Relaxed structures from a DFT study of Ga on Al's site near the interface of amorphous Al2O3 on amorphous InGaZnO4

They can include metastable forms and reference structures, such as a clean host or a free molecule. Learned potentials proposed many of the starting structures, and made any amorphous part.

A periodic cell (Al51Ga21In20O158Zn20, charge -1, net moment 1 μB), relaxed in r2SCAN:
270
Lattice="11 0 0 0 11 0 0 0 25.6374" pbc="T T T"
O 7.581 9.488 0.208
O 0.286 9.921 0.231
Ga 8.293 3.766 0.32
In 2.566 3.949 0.498
O 5.693 7.184 0.63
Zn 6.962 0.261 0.698
Zn 3.563 0.54 0.691
Ga 5.689 5.301 1.08
O 8.956 5.347 1.091
In 3.567 7.514 1.099
O 1.38 7.725 1.137
In 9.415 9.093 1.059
O 5.849 3.232 1.169
In 10.944 6.146 1.184
O 3.834 5.388 1.302
O 3.083 2.206 1.639
O 9.085 2.675 1.603
O 3.342 9.805 1.586
O 0.403 0.968 1.74
Zn 10.988 2.892 1.655
Zn 1.464 9.647 1.851
O 0.937 4.474 2.172
O 5.808 0.294 2.332
O 8.785 10.618 2.44
O 9.641 7.548 2.537
Ga 5.793 2.124 2.575
O 6.387 5.552 2.858
Zn 8.439 5.823 2.967
Ga 10.36 0.302 3.092
O 4.29 7.692 3.095
Ga 2.835 2.03 3.439
Zn 8.854 2.881 3.514
O 0.391 9.729 3.497
In 4.267 9.876 3.491
O 1.048 6.718 3.698
O 7.161 2.089 3.813
O 4.587 2.687 3.89
Zn 4.985 4.7 3.988
Ga 1.327 4.874 3.976
Ga 10.728 7.979 3.983
O 2.893 0.357 4.136
In 7.375 10.925 4.133
O 9.363 4.559 4.248
O 1.608 3.005 4.348
Zn 2.868 7.118 4.293
In 6.031 7.32 4.306
O 6.029 9.385 4.441
O 10.095 1.474 4.48
O 3.196 5.186 4.568
O 7.934 6.888 4.998
Zn 1.596 10.195 5.043
O 2.955 8.839 5.133
Ga 5.695 2.426 5.513
O 6.169 4.229 5.532
O 8.77 10.062 5.466
Zn 0.114 2.961 5.665
O 10.656 8.127 5.784
O 6.549 0.882 5.928
O 0.841 4.917 5.898
In 8.289 4.978 5.971
O 5.042 6.822 6.128
In 2.781 4.073 6.407
In 9.761 0.552 6.487
O 4.119 2.345 6.593
In 8.658 8.242 6.597
O 0.825 10.758 6.737
Zn 0.278 6.534 6.758
O 9.697 2.649 7.017
In 3.865 8.294 6.951
Zn 2.714 0.937 7.106
O 1.478 2.54 7.179
O 4.123 10.402 7.323
Zn 5.648 5.397 7.372
O 9.396 6.303 7.398
O 1.736 7.678 7.621
In 6.326 10.828 7.673
O 7.412 4.436 7.801
O 7.014 8.818 7.792
Ga 0.798 9.292 7.894
O 8.409 0.421 8.134
O 3.994 4.522 8.059
In 8.068 2.558 8.513
O 6.052 1.878 8.64
Ga 4.389 2.714 8.56
O 10.098 9.043 8.621
In 0.227 3.061 8.799
Zn 8.519 5.521 9.031
O 3.296 1.181 9.121
O 4.177 8.326 9.066
Ga 3.847 10.223 9.232
O 5.925 6.116 9.267
O 1.929 9.767 9.355
O 10.903 1.138 9.565
Zn 2.241 7.603 9.59
O 9.423 3.818 9.651
In 6.3 8.153 9.656
O 5.659 10.401 9.843
O 1.693 3.885 10.012
In 9.321 10.913 9.983
Zn 1.607 0.527 10.105
Ga 9.981 7.895 10.134
O 8.31 7.065 10.239
Ga 4.68 5.277 10.31
O 4.539 3.407 10.392
O 0.485 6.918 10.389
Zn 6.089 1.287 10.556
O 8.041 1.512 10.586
O 3.192 6.394 10.764
Ga 2.879 2.989 11.192
O 9.769 9.363 11.305
In 1.213 5.317 11.595
O 2.176 1.38 11.7
In 9.198 2.844 11.7
O 3.386 9.346 11.818
O 5.433 5.913 12.004
Zn 7.523 6.262 11.959
Ga 4.224 7.495 11.964
O 5.896 8.472 11.968
O 5.203 1.219 12.245
O 10.96 3.672 12.252
Zn 5.022 10.317 12.339
O 8.119 4.519 12.395
O 2.835 4.212 12.543
O 10.114 1.067 12.765
Ga 0.936 1.254 13.035
Ga 9.802 8.924 13.096
O 8.31 7.731 13.226
Ga 2.298 9.113 13.313
Zn 4.36 4.883 13.41
O 0.557 8.27 13.42
O 3.268 7.347 13.507
Ga 5.923 2.027 13.688
O 0.612 5.599 13.651
O 7.775 2.17 13.778
Ga 6.696 8.43 13.758
O 1.535 10.742 13.909
O 5.871 3.833 14.028
Al 0.069 3.981 14.034
Al 7.757 4.042 14.051
O 6.264 10.185 14.057
O 0.998 2.505 14.338
Al 0.668 6.977 14.646
O 9.495 9.926 14.588
In 9.313 1.061 14.774
O 9.452 3.792 14.833
O 7.479 5.565 15.033
O 3.126 9.229 15.107
O 5.748 7.599 15.222
O 4.136 5.691 15.342
Al 3.663 7.505 15.318
O 5.325 1.44 15.382
O 10.223 7.232 15.607
Al 1.955 10.435 15.644
Al 6.198 10.92 15.659
O 3.085 3.393 15.833
Al 5.839 5.676 15.814
O 1.99 6.776 15.755
Al 8.659 6.484 16.033
Al 9.84 8.972 16.05
Al 1.421 2.514 16.081
O 0.68 4.258 16.103
Al 2.466 5.042 16.077
O 7.839 0.293 16.221
O 2.26 0.992 16.312
Al 4.609 2.753 16.413
O 8.201 8.236 16.36
O 0.474 9.668 16.374
O 10.549 1.864 16.477
Al 9.843 3.572 16.652
O 5.757 4.094 16.78
O 5.543 9.746 16.789
Al 6.522 8.213 16.926
O 8.09 2.796 17.219
O 8.944 5.14 17.181
O 3.976 7.662 17.299
O 6.662 6.384 17.36
Al 7.302 4.31 17.61
O 2.736 10.161 17.707
Al 7.906 1.144 17.767
Al 4.202 9.313 17.845
O 4.305 1.93 17.933
O 2.536 5.2 17.851
Al 2.643 1.052 18.149
O 1.551 2.575 18.064
Al 0.992 9.586 18.085
Al 2.729 6.87 18.312
O 10.326 3.51 18.494
O 1.374 7.945 18.548
O 6.495 0.533 18.646
Al 10.89 1.787 18.627
Al 1.161 4.301 18.627
O 10.196 9.098 18.574
O 6.755 8.499 18.713
O 0.872 0.208 18.83
O 9.328 0.814 18.754
O 0.13 5.745 18.889
Al 7.225 6.785 19.12
Al 9.468 5.038 19.209
O 7.502 4.713 19.321
O 8.956 6.829 19.322
Al 10.704 7.436 19.27
Al 5.127 1.508 19.474
O 4.564 9.394 19.623
Al 9.489 10.309 19.662
Al 6.391 9.97 19.798
O 3.336 0.903 19.899
O 3.413 6.708 19.939
O 1.866 4.229 20.344
O 5.987 6.338 20.312
O 0.436 1.916 20.447
O 6.006 2.795 20.45
O 8.002 10.197 20.516
Al 0.977 0.207 20.717
Al 6.178 4.596 20.78
Ga 4.852 7.723 20.779
O 2.062 9.762 20.836
O 5.577 0.361 20.886
O 9.78 4.71 20.942
Al 3.754 10.48 20.948
O 0.11 7.479 21.002
Al 2.936 5.45 21.061
O 10.448 10.378 21.096
Al 1.286 2.993 21.482
O 6.243 8.801 21.479
O 4.382 4.564 21.622
Al 6.607 1.657 21.824
Al 0.058 5.785 21.813
Al 1.656 8.179 21.777
O 3.57 8.286 22.052
O 1.824 6.272 22.162
Al 7.624 9.643 22.15
O 8.275 2.343 22.253
O 7.199 4.853 22.297
Al 8.885 4.197 22.395
O 1.015 0.478 22.534
O 2.691 2.467 22.502
O 0.427 3.972 22.645
O 3.875 10.948 22.76
Al 4.147 3.374 22.915
Al 10.623 10.255 22.884
O 6.997 0.114 23.018
O 9.079 9.089 23.004
O 5.616 2.407 23.123
O 9.784 5.949 23.086
Al 2.48 0.868 23.316
O 0.775 8.865 23.28
O 5.036 6.453 23.54
Al 6.583 5.764 23.701
Al 4.142 7.911 23.657
Al 5.354 10.834 23.748
Al 9.282 7.468 23.771
Al 8.711 1.735 23.88
O 10.009 0.546 24.187
O 9.314 3.552 24.209
O 7.58 7.173 24.187
Al 0.099 3.944 24.343
O 5.358 9.129 24.255
O 4.06 3.485 24.68
O 2.826 8.033 24.781
O 2.157 0.546 24.974
Al 5.715 2.652 25.021
Al 1.045 8.395 25.022
O 6.688 4.612 25.084
O 5.199 0.821 25.226
O 7.505 1.96 25.182
O 0.989 5.166 25.214
O 10.269 7.668 25.231
Al 6.563 8.23 25.203
O 0.591 2.586 25.349
Al 0.452 0.753 25.514

A periodic cell (Al51Ga21In20O158Zn20), relaxed in r2SCAN:
270
Lattice="11 0 0 0 11 0 0 0 25.6374" pbc="T T T"
O 7.572 9.482 0.224
O 0.275 9.918 0.246
Ga 8.292 3.755 0.32
In 2.566 3.946 0.495
Zn 6.933 0.252 0.675
Zn 3.551 0.536 0.679
O 5.695 7.185 0.652
Ga 5.688 5.301 1.081
O 8.957 5.333 1.103
In 3.566 7.507 1.096
O 1.377 7.719 1.144
In 9.408 9.087 1.062
O 5.847 3.228 1.177
In 10.94 6.141 1.172
O 3.832 5.382 1.319
O 3.08 2.2 1.638
O 9.079 2.665 1.613
Zn 10.982 2.89 1.649
O 3.341 9.806 1.592
O 0.404 0.968 1.748
Zn 1.464 9.643 1.849
O 0.924 4.472 2.183
O 5.814 0.283 2.34
O 9.639 7.54 2.544
O 8.797 10.594 2.473
Ga 5.797 2.113 2.575
O 6.387 5.554 2.87
Zn 8.441 5.811 2.967
Ga 10.369 0.298 3.1
O 4.294 7.692 3.097
Ga 2.838 2.021 3.435
Zn 8.849 2.872 3.516
O 0.4 9.724 3.504
In 4.275 9.875 3.486
O 1.054 6.715 3.715
O 7.159 2.076 3.823
O 4.591 2.676 3.89
Zn 4.985 4.688 3.981
Ga 1.333 4.87 3.975
Ga 10.733 7.976 3.98
O 2.901 0.352 4.142
In 7.382 10.915 4.14
O 9.345 4.547 4.265
Zn 2.874 7.115 4.29
In 6.03 7.316 4.303
O 1.624 3.001 4.36
O 10.098 1.463 4.497
O 6.031 9.382 4.451
O 3.2 5.181 4.568
O 7.925 6.89 5.013
Zn 1.605 10.188 5.04
O 2.961 8.834 5.135
Ga 5.701 2.413 5.51
O 6.166 4.219 5.535
O 8.764 10.061 5.497
Zn 0.109 2.95 5.661
O 10.649 8.118 5.78
O 6.572 0.881 5.943
O 0.839 4.902 5.897
In 8.27 4.981 5.974
O 5.045 6.818 6.127
In 2.779 4.039 6.383
In 9.763 0.544 6.509
O 4.124 2.32 6.586
In 8.664 8.236 6.612
Zn 0.278 6.525 6.743
O 0.822 10.744 6.729
In 3.87 8.288 6.948
O 9.7 2.633 7.027
Zn 2.719 0.923 7.107
O 1.475 2.52 7.174
O 4.129 10.391 7.318
Zn 5.634 5.386 7.375
O 9.396 6.29 7.396
O 1.735 7.671 7.609
In 6.336 10.818 7.677
O 7.411 4.431 7.803
O 7.016 8.804 7.798
Ga 0.797 9.281 7.888
O 3.98 4.505 8.03
O 8.415 0.41 8.158
In 8.066 2.553 8.518
O 6.054 1.877 8.641
Ga 4.388 2.71 8.554
O 10.095 9.03 8.6
In 0.229 3.047 8.798
Zn 8.522 5.511 9.035
O 3.306 1.165 9.117
O 4.177 8.319 9.057
Ga 3.853 10.213 9.228
O 5.909 6.107 9.264
O 1.93 9.755 9.342
O 10.925 1.104 9.509
O 9.426 3.807 9.646
Zn 2.235 7.593 9.579
In 6.291 8.141 9.659
O 5.676 10.39 9.817
O 1.682 3.89 10.002
In 9.332 10.94 10.018
Zn 1.62 0.512 10.103
Ga 9.972 7.896 10.119
O 8.301 7.067 10.223
Ga 4.677 5.278 10.332
O 4.525 3.412 10.378
O 0.469 6.913 10.366
Zn 6.084 1.274 10.552
O 8.037 1.521 10.586
O 3.185 6.399 10.759
Ga 2.868 2.996 11.188
O 9.748 9.362 11.288
In 1.195 5.319 11.591
O 2.165 1.387 11.686
In 9.18 2.853 11.722
O 3.383 9.359 11.805
O 5.893 8.476 11.95
O 5.425 5.922 12.008
Zn 7.517 6.28 11.965
Ga 4.216 7.503 11.961
O 5.197 1.22 12.232
O 10.952 3.672 12.253
O 8.108 4.536 12.383
Zn 5.004 10.321 12.368
O 2.831 4.225 12.529
O 10.105 1.051 12.727
Ga 0.924 1.256 13.023
Ga 9.795 8.938 13.091
O 8.301 7.748 13.207
Ga 2.29 9.121 13.305
Zn 4.346 4.889 13.422
O 0.546 8.278 13.398
O 3.256 7.359 13.497
O 0.592 5.613 13.632
Ga 5.921 2.033 13.675
O 7.777 2.179 13.742
Ga 6.689 8.437 13.758
O 1.528 10.748 13.896
O 5.867 3.837 14.011
Al 0.065 3.992 14.046
Al 7.745 4.059 14.043
O 6.249 10.192 14.048
O 0.983 2.501 14.324
Al 0.653 6.988 14.633
O 9.487 9.939 14.58
In 9.306 1.072 14.764
O 9.434 3.795 14.821
O 7.468 5.585 15.019
O 3.122 9.241 15.092
O 5.738 7.613 15.213
O 4.129 5.703 15.332
Al 3.651 7.516 15.313
O 5.318 1.451 15.366
O 10.21 7.246 15.594
Al 1.952 10.445 15.637
O 1.979 6.785 15.736
Al 6.185 10.93 15.654
O 3.077 3.405 15.816
Al 5.831 5.695 15.813
Al 8.647 6.496 16.03
Al 9.832 8.984 16.048
Al 1.411 2.522 16.067
O 0.667 4.267 16.058
Al 2.452 5.052 16.066
O 7.828 0.307 16.206
O 2.256 1.003 16.3
O 8.19 8.252 16.349
Al 4.601 2.766 16.401
O 0.469 9.677 16.361
O 10.537 1.873 16.459
Al 9.826 3.577 16.645
O 5.751 4.107 16.766
O 5.533 9.756 16.784
Al 6.516 8.229 16.925
O 8.08 2.804 17.212
O 8.934 5.147 17.171
O 3.962 7.67 17.291
O 6.656 6.399 17.352
Al 7.292 4.316 17.607
O 2.728 10.171 17.693
Al 7.899 1.151 17.759
O 2.516 5.208 17.838
Al 4.192 9.32 17.841
O 4.301 1.943 17.92
O 1.54 2.586 18.05
Al 2.638 1.064 18.137
Al 0.983 9.594 18.074
Al 2.718 6.876 18.308
O 10.319 3.519 18.483
O 1.367 7.955 18.544
O 6.488 0.543 18.641
Al 10.883 1.794 18.625
Al 1.156 4.305 18.637
O 10.186 9.105 18.557
O 9.322 0.819 18.745
O 6.747 8.509 18.712
O 0.867 0.215 18.824
O 0.125 5.751 18.893
Al 7.218 6.794 19.118
Al 9.46 5.047 19.204
O 7.493 4.725 19.315
O 8.95 6.838 19.312
Al 10.698 7.446 19.266
Al 5.122 1.524 19.465
O 4.555 9.404 19.619
Al 9.481 10.313 19.653
Al 6.383 9.982 19.794
O 3.332 0.918 19.887
O 3.406 6.709 19.932
O 1.866 4.228 20.345
O 5.982 6.35 20.315
O 0.43 1.921 20.44
O 5.999 2.807 20.449
O 7.995 10.204 20.513
Al 0.968 0.21 20.711
Al 6.173 4.607 20.782
Ga 4.841 7.735 20.77
O 2.063 9.772 20.84
O 5.57 0.374 20.883
O 9.769 4.719 20.938
Al 3.751 10.501 20.938
O 0.102 7.491 20.999
Al 2.93 5.456 21.061
O 10.442 10.377 21.088
Al 1.279 2.993 21.482
O 6.228 8.816 21.482
O 4.377 4.577 21.631
Al 6.6 1.668 21.82
Al 0.046 5.793 21.806
Al 1.651 8.183 21.776
O 3.559 8.266 22.056
Al 7.617 9.648 22.146
O 1.809 6.27 22.159
O 8.271 2.347 22.254
O 7.196 4.855 22.302
Al 8.884 4.197 22.393
O 1.001 0.487 22.53
O 2.684 2.471 22.508
O 0.407 3.963 22.642
O 3.868 10.948 22.756
Al 4.141 3.38 22.917
Al 10.615 10.255 22.878
O 6.994 0.12 23.021
O 9.07 9.091 23.004
O 5.612 2.413 23.126
O 9.782 5.949 23.089
Al 2.469 0.866 23.311
O 0.768 8.869 23.284
O 5.033 6.45 23.582
Al 6.583 5.761 23.708
Al 4.136 7.909 23.66
Al 5.348 10.832 23.74
Al 9.277 7.47 23.769
Al 8.7 1.728 23.878
O 10.002 0.542 24.193
O 9.307 3.548 24.22
O 7.58 7.169 24.198
Al 0.094 3.937 24.34
O 5.351 9.13 24.262
O 4.057 3.486 24.686
O 2.821 8.037 24.789
O 2.145 0.535 24.97
Al 5.711 2.655 25.021
Al 1.039 8.397 25.023
O 6.687 4.61 25.096
O 5.191 0.818 25.225
O 7.498 1.956 25.187
O 0.988 5.155 25.218
O 10.263 7.667 25.236
Al 6.555 8.225 25.205
O 0.587 2.582 25.355
Al 0.442 0.749 25.513

A periodic cell (Al51Ga21In20O158Zn20), relaxed in HSE06:
270
Lattice="11 0 0 0 11 0 0 0 25.6374" pbc="T T T"
O 7.574 9.463 0.218
O 0.256 9.905 0.232
Ga 8.299 3.751 0.305
In 2.581 3.948 0.487
Zn 6.903 0.226 0.647
O 5.686 7.191 0.628
Zn 3.543 0.541 0.664
Ga 5.683 5.31 1.066
O 8.974 5.326 1.079
In 10.948 6.127 1.147
In 3.567 7.513 1.077
O 1.377 7.707 1.122
In 9.401 9.068 1.051
O 5.84 3.224 1.17
O 3.831 5.393 1.286
O 3.057 2.206 1.632
O 9.08 2.682 1.614
Zn 10.989 2.88 1.621
O 3.335 9.806 1.582
O 0.387 0.95 1.727
Zn 1.456 9.642 1.823
O 0.917 4.471 2.183
O 5.803 0.285 2.314
O 9.653 7.528 2.522
O 8.805 10.556 2.486
Ga 5.811 2.104 2.563
O 6.376 5.57 2.855
Zn 8.438 5.795 2.935
Ga 10.369 0.284 3.089
O 4.291 7.698 3.075
Ga 2.848 2.017 3.432
Zn 8.851 2.853 3.522
O 0.409 9.716 3.492
In 4.271 9.876 3.461
O 1.07 6.71 3.711
O 7.164 2.043 3.813
O 4.603 2.661 3.878
Ga 10.748 7.966 3.95
Zn 5 4.671 3.979
Ga 1.354 4.867 3.966
O 2.905 0.343 4.124
In 7.384 10.904 4.135
O 9.297 4.546 4.264
Zn 2.887 7.11 4.277
In 6.014 7.328 4.29
O 1.642 3 4.362
O 6.029 9.384 4.398
O 10.114 1.449 4.487
O 3.214 5.173 4.566
O 7.89 6.903 5.013
Zn 1.612 10.174 5.034
O 2.974 8.827 5.131
Ga 5.7 2.4 5.506
O 6.171 4.201 5.527
O 8.746 10.071 5.511
Zn 0.13 2.954 5.676
O 10.623 8.108 5.743
O 6.568 0.871 5.94
O 0.857 4.907 5.885
In 8.241 5.007 5.957
O 5.051 6.837 6.123
In 2.788 4.034 6.375
In 9.771 0.537 6.496
O 4.136 2.321 6.585
In 8.653 8.229 6.576
Zn 0.278 6.539 6.72
O 0.823 10.735 6.726
In 3.869 8.297 6.938
O 9.732 2.598 7.039
Zn 2.741 0.938 7.117
O 1.492 2.535 7.19
O 4.154 10.392 7.3
Zn 5.63 5.397 7.387
O 9.391 6.306 7.37
O 1.731 7.695 7.614
In 6.372 10.82 7.674
O 7.43 4.434 7.788
O 7.056 8.814 7.809
Ga 0.819 9.309 7.923
O 3.987 4.494 8.003
O 8.439 0.422 8.157
In 8.089 2.559 8.514
Ga 4.414 2.72 8.56
O 6.083 1.892 8.656
O 10.133 9.06 8.652
In 0.245 3.021 8.816
Zn 8.558 5.512 9.015
O 4.199 8.328 9.031
O 3.337 1.168 9.115
Ga 3.888 10.222 9.193
O 5.913 6.112 9.28
O 1.977 9.77 9.351
O 10.969 1.095 9.552
O 9.442 3.794 9.636
Zn 2.252 7.596 9.582
In 6.296 8.139 9.646
O 5.702 10.383 9.788
O 1.664 3.901 10.02
In 9.369 10.93 9.995
Zn 1.671 0.514 10.144
O 8.326 7.059 10.227
Ga 9.985 7.908 10.152
O 4.513 3.439 10.373
Ga 4.698 5.296 10.374
O 0.484 6.927 10.4
Zn 6.14 1.24 10.557
O 8.091 1.506 10.593
O 3.217 6.431 10.771
Ga 2.864 3.027 11.192
O 9.744 9.374 11.314
In 1.19 5.329 11.611
O 2.18 1.42 11.719
In 9.195 2.847 11.741
O 3.383 9.363 11.862
O 5.441 5.934 12.034
Zn 7.542 6.272 11.975
Ga 4.223 7.52 11.99
O 5.893 8.485 11.957
O 5.256 1.216 12.241
O 10.942 3.703 12.265
O 8.11 4.516 12.398
Zn 4.993 10.331 12.418
O 2.843 4.266 12.517
O 10.133 1.091 12.793
Ga 0.955 1.267 13.07
Ga 9.794 8.935 13.112
O 8.297 7.754 13.217
Ga 2.289 9.113 13.348
Zn 4.355 4.899 13.444
O 0.545 8.28 13.436
O 3.269 7.357 13.527
Ga 5.939 2.036 13.697
O 0.606 5.617 13.654
O 7.789 2.182 13.782
Ga 6.686 8.435 13.768
O 1.543 10.752 13.931
O 5.875 3.837 14.029
Al 0.067 4.001 14.053
Al 7.757 4.056 14.062
O 6.245 10.183 14.078
O 1.024 2.542 14.337
O 9.487 9.937 14.599
Al 0.655 6.984 14.663
In 9.308 1.067 14.79
O 9.449 3.817 14.839
O 7.475 5.578 15.041
O 3.115 9.229 15.124
O 5.748 7.606 15.228
Al 3.653 7.507 15.339
O 5.323 1.45 15.38
O 4.136 5.699 15.359
O 10.206 7.239 15.613
Al 1.955 10.439 15.673
Al 6.188 10.93 15.676
O 3.085 3.406 15.845
Al 5.839 5.686 15.83
O 1.983 6.776 15.761
Al 1.415 2.529 16.086
O 0.675 4.269 16.104
Al 2.458 5.048 16.093
Al 8.642 6.493 16.058
Al 9.834 8.975 16.057
O 7.827 0.312 16.221
O 2.252 1.006 16.317
Al 4.608 2.763 16.419
O 8.195 8.249 16.372
O 0.465 9.669 16.381
O 10.54 1.876 16.451
Al 9.839 3.579 16.656
O 5.761 4.1 16.783
O 5.537 9.752 16.799
Al 6.517 8.221 16.936
O 8.092 2.804 17.227
O 8.941 5.143 17.191
O 3.964 7.667 17.305
O 6.669 6.392 17.36
Al 7.303 4.313 17.616
O 2.724 10.166 17.694
Al 7.905 1.154 17.771
Al 4.19 9.318 17.845
O 4.303 1.935 17.931
O 2.521 5.207 17.86
Al 2.638 1.062 18.148
O 1.54 2.58 18.065
Al 0.98 9.587 18.09
Al 2.718 6.875 18.32
O 10.326 3.515 18.494
O 6.494 0.545 18.65
Al 10.891 1.794 18.64
Al 1.15 4.304 18.635
O 1.368 7.951 18.56
O 10.192 9.098 18.574
O 9.332 0.817 18.746
O 6.735 8.494 18.722
O 0.869 0.21 18.834
O 0.124 5.749 18.904
Al 7.22 6.784 19.127
Al 9.462 5.046 19.208
O 7.491 4.724 19.323
O 8.951 6.833 19.319
Al 10.697 7.441 19.277
Al 5.124 1.515 19.47
O 4.552 9.405 19.62
Al 9.488 10.314 19.654
Al 6.382 9.977 19.798
O 3.336 0.91 19.889
O 3.416 6.705 19.937
O 1.864 4.227 20.346
O 5.987 6.346 20.328
O 0.437 1.914 20.447
O 5.994 2.806 20.452
O 7.999 10.198 20.504
Al 0.967 0.203 20.717
Al 6.172 4.604 20.787
Ga 4.846 7.735 20.767
O 2.06 9.767 20.843
O 5.573 0.373 20.886
O 9.768 4.714 20.94
Al 3.746 10.493 20.935
O 0.101 7.483 21.006
Al 2.93 5.453 21.06
O 10.44 10.377 21.091
Al 1.284 2.993 21.479
O 6.227 8.827 21.473
O 4.372 4.571 21.636
Al 6.602 1.672 21.815
Al 0.049 5.784 21.801
Al 1.649 8.175 21.774
O 3.559 8.266 22.048
Al 7.62 9.65 22.136
O 8.266 2.35 22.248
O 1.809 6.268 22.152
O 7.192 4.85 22.306
Al 8.882 4.201 22.393
O 0.997 0.476 22.53
O 2.68 2.463 22.509
O 0.412 3.964 22.634
O 3.863 10.947 22.746
Al 4.14 3.366 22.912
Al 10.612 10.247 22.875
O 7.003 0.123 23.012
O 9.067 9.084 22.994
O 5.608 2.4 23.122
O 9.781 5.942 23.081
Al 2.463 0.856 23.305
O 0.763 8.861 23.278
O 5.043 6.47 23.575
Al 6.581 5.761 23.706
Al 4.138 7.921 23.652
Al 5.35 10.843 23.714
Al 9.281 7.464 23.755
Al 8.692 1.723 23.865
O 9.99 0.534 24.177
O 9.307 3.543 24.207
O 7.584 7.166 24.185
O 5.357 9.141 24.243
Al 0.095 3.917 24.328
O 4.06 3.48 24.677
O 2.823 8.043 24.78
O 2.134 0.523 24.96
Al 5.713 2.65 25.016
Al 1.035 8.392 25.012
O 6.687 4.617 25.1
O 5.188 0.815 25.206
O 7.498 1.96 25.177
O 0.996 5.119 25.218
O 10.264 7.657 25.222
Al 6.552 8.22 25.18
O 0.571 2.559 25.335
Al 0.429 0.735 25.495
